Simulation summary

* amorphous SiO₂ surface with 4.1 OH groups per square nanometer, reaction O-H* + O-Ti(OEt)3* → (O)2Ti(OEt)2* + EtOH (later ligand exchange; following O-H* + Ti(OEt)4 → O-Ti(OEt)3* + EtOH; the grafted Ti is bonded to one O of the surface), simulation cell of area 1.45 nm²: transition-state theory on HSE06-D3(BJ)//r2SCAN+rVV10 with a CCSD(T) cluster correction (remark: r2SCAN+rVV10 missed its lab check on barriers; may be largely strain; one patch of a glass that a learned potential made; the products lie above the transition state) log10 of the barrier-crossing rate constant (k in s⁻¹) at 100 °C 2.8, log10 of the barrier-crossing rate constant (k in s⁻¹) at 200 °C 4.8, log10 of the barrier-crossing rate constant (k in s⁻¹) at 300 °C 6.1, log10 of the barrier-crossing rate constant (k in s⁻¹) at 400 °C 6.9
* bare monoclinic HfO2(001), surface Hf atom (bonded to 6 O; 0.9 Å below the adsorbate-free surface's top heavy atom) beside reacted SiHMe3 (split into C3H9Si (on Hf and O) and H (on Hf)), coverage 0.95 per nm²: PBEsol ΔSCF on r2SCAN+rVV10 geometries (remark: its lab check passed, but had no case like this; the surface is metastable, as it has a lower form; its calibration, in a metal, may not carry over; other products may be lower; less sure for a transition metal in a compound) Hf 4f7/2 core-level binding energy (CLBE, from the surface's pre-adsorption vacuum level, aligned to one measured peak) 21.72 eV
* bare Ta(110), C atom (in C8H13Pt; bonded to H and 2 C, and to 2 Ta of the surface) of reacted Pt(MeCp)Me3 (split into C8H13Pt (on Ta) and CH3 (on Ta)), coverage 0.81 per nm²: r2SCAN ΔSCF on r2SCAN+rVV10 geometries (remark: its lab check passed, but had no case like this; other products may be lower) C 1s core-level binding energy relative to E_F (calibrated against one experimental peak) 284.01 eV
* amorphous In-Zn oxide (In:Zn = 1:2), O atom (bonded to 2 In and 2 Zn at 1.94 to 2.18 Å), defect-free, quenched sample 7: HSE06 on r2SCAN geometries (remark: such values missed their lab check; a learned potential made the glass) NQCC C_Q for ¹⁷O -2.19 MHz
* bond-breaking step HCOOH* → CHOH* + O* on oxygen-precovered molybdenum (110), 6.2 O nm⁻², A = 1.12 nm²: harmonic transition-state theory on RPBE//rev-vdW-DF2 (remark: the barrier may be too high, as the path starts above the reactants' lowest state) log10 k_f(200 °C) in s⁻¹ 9.5, log10 k_f(300 °C) in s⁻¹ 10.2, log10 k_f(400 °C) in s⁻¹ 10.6
* bare (010) surface of NiSi (space group Pnma, b < a and b < c), Al atom (bonded to O and 2 C, and to 2 Ni of the surface) of intact adsorbed AlMe2(OiPr), coverage = 0.44/nm2: RPBE ΔSCF on r2SCAN+rVV10 geometries (remark: not checked against measurements; the thin slab distorts; the surface is metastable, as it has a lower form; at best metastable, as a reacted form is lower) core-level Al 2p3/2 binding-energy shift (relative to Al bonded to O and 2 C in gaseous AlMe2(OiPr), after adding the adsorbate-free surface's work function) -1.66 eV
* (111)-oriented polar orthorhombic ZrO₂ (space group Pca2_1) between short-circuited (0001)-oriented ruthenium electrodes, 6 cation planes thick, hcp Ru strained to fit the film, abrupt single-domain model, polarization counted from cubic fluorite, with 1/2 O removed for each outermost cation at its top interface, polarized away from the top interface: PBEsol with a finer k-mesh on r2SCAN+rVV10 geometries (remark: the same calculation in HSE06 missed its lab check) n-type Schottky barrier with polarisation pointing away from the interface 1.19 eV, n-type Schottky barrier with polarisation pointing towards the interface 1.55 eV, p-type Schottky barrier with polarisation pointing away from the interface 2.60 eV, p-type SBH (polarization into the interface) 2.24 eV
* GaN [P6₃mc], N primary knock-on atom (PKA), hexagonal wurtzite lattice, struck atom bound to 4 gallium atoms, cell of 192 atoms at 0 K, knocked in the [0.45 -1 0.55 0.56] direction, 32° from heading straight for a bonded atom, initial line of flight missing the gallium atom 1.6 Å ahead by 1.0 Å: r2SCAN molecular dynamics (remark: not checked against measurements; from the kinematics of one head-on collision with a free atom) E_min of H ions to transfer E_d (any surviving defect) 59.9 eV, E_min of He ions to transfer E_d (any surviving defect) 21.7 eV, E_min of B ions to transfer E_d (any surviving defect) 15.3 eV, E_min of F ions to transfer E_d (any surviving defect) 15.4 eV, E_min of Ar ions to transfer E_d (any surviving defect) 19.5 eV, E_min of As ions to transfer E_d (any surviving defect) 28.3 eV
* (CH₃)₂NNH₂* dissociating to CH₃N(CH₂)NH₂* + H* on Ru(0001) at 3.1 Me-amd/nm², 1.59 nm² cell, Me-amd: N,N'-dimethylacetamidinate: optB88-vdW//rev-vdW-DF2 (remark: the same calculation in rev-vdW-DF2 missed its lab check on clean surfaces' barriers; any barrier to entering the layer is left out) TS energy vs. gas-phase reactant 0.24 eV
* reaction Hf(MeCp)2(CH3)* → Hf(MeCp)(CH3)* + (MeCp)* on Hf/N-terminated HfN(100): r2SCAN+rVV10//rev-vdW-DF2 (remark: the same calculation in rev-vdW-DF2 missed its lab check; DFT didn't follow the whole path) E_TS − E_IS, with the adsorbed reactant as initial state 0.86 eV
* reaction Ni(tmeda)Cl* + AlH(CH3)2Cl* → NiH(tmeda)Cl* + Al(CH3)2Cl* on Al-terminated Ni2Al3(10-11), tmeda: tetramethylethylenediamine: harmonic transition-state theory on rev-vdW-DF2 (remark: this method missed its lab check on barriers; the barrier may be far too high, as the path may not begin at the reactant's lowest pose) log10(k_f/s⁻¹) at 200 °C, per site at unit coverages 0.8, log10(k_f/s⁻¹) at 300 °C, per site at unit coverages 2.6, log10(k_f/s⁻¹) at 400 °C, per site at unit coverages 3.8, 300 °C reverse rate constant per site at unit coverages, log10(k/s⁻¹) 3.6
* a free-standing (112) film of 8 cation layers cut from tetragonal (P42/nmc) ZrO2, indexed on a 3.6 × 3.6 × 5.2 Å cell, with 1 HF taken up on each face per 37 Å² cell: r2SCAN+rVV10 (remark: not checked against measurements; it may have no barrier to the lower form; only metastable) magnitude of the shear component of the surface stress along the 5.08 Å axis 0.43 N/m
* Ni₄₅Al₃₀O₂₅ in the amorphous state, melt-quenched, spin-polarised run started ferromagnetic: r2SCAN on PBEsol geometries (remark: its elements have begun to separate, so it may depend on the cell's size; this functional tends to overestimate metals' moments; a learned potential made the glass) mean on-site moment magnitude 0.14 μB, maximum local moment size 0.95 μB
* a-InZnO (In:Zn = 5:1), O atom (bonded to 4 In; 2.71 Å from the defect) at interstitial H (charge -1; as a hydroxyl; nearest metals In at 2.4 Å, In at 2.7 Å, In at 2.8 Å, In at 2.8 Å and Zn at 3.2 Å): r2SCAN (remark: such values missed their lab check; a learned potential made the glass; it may ionize in a larger cell; metals trap two of the electrons, and in HSE06 such forms are almost never as stable as charge +1; includes a lasting rearrangement of the glass) NQCC C_Q for ¹⁷O -1.68 MHz, asymmetry η_Q of the quadrupole coupling tensor 0.86
* Al [Fm-3m], vacancy-mediated migration of rhodium, substitutional on the Al site, paired with V_Al: PBEsol on r2SCAN geometries (remark: the same calculation in r2SCAN missed its lab check on differences between solutes) intrinsic diffusion activation energy (equilibrium vacancies) 2.13 eV, Q at fixed vacancy concentration 1.44 eV
* a-GaZnO (Ga:Zn = 2:1), O atom (bonded to 2 Ga and 1 Zn; 2.70 Å from the defect) at interstitial H (charge -1; as H on metal; nearest metals Zn at 1.7 Å, Ga at 1.7 Å, Ga at 2.8 Å, Ga at 3.0 Å and Ga at 3.4 Å): HSE06 on r2SCAN geometries (remark: such values missed their lab check; a learned potential made the glass; usually not the lowest form at this charge) NQCC C_Q for ¹⁷O 5.31 MHz